Simulation summary

sanmartinite (zinc tungsten oxide), (001) slab, 9.9 Å film; optB88-vdW; calculated E$_{g}$ (direct) 3.116 eV
TaNb$_{5}$CN$_{2}$ in Cm; PBE; enthalpy of formation -0.8 eV per atom
SrAl2Si2 in P-3m1, In substituting for Si, 1 in 12; r2SCAN (remark: doubtful: it includes the strain energy of another functional's geometry); substitution energy E$_{sub}$ 1.0 eV
hafnium germanate in Cmmm, (100) slab, 12.9 Å film; PBE0@PBE; calculated bandgap 3.8 eV
Zr$_{2}$Zn in I4/mmm, (100) slab, 8.2 Å film; PBE; electron work function 3.5 eV
Y$_{3}$Ti$_{3}$Al$_{2}$C$_{2}$ in Cmm2, point defect In$_{Al}$ (12-fold site), 1 in 6; PBE; substitution energy E$_{sub}$ -0.2 eV
GeSi$_{7}$ in Pm, point defect P$_{Si}$ (site 4 of 7), 14.3% P; PBEsol; calculated occupied-unoccupied gap 0.000 eV
Se$_{3}$S in P3$_{1}$, point defect I$_{S}$, 1 in 9; PBEsol; length of lattice vector a 8.271 Å; lattice constant c 4.960 Å; ⟨d$_{NN}$⟩ (dopant site, 2-fold coordination) 2.878 Å; volume change per atom 3.172 %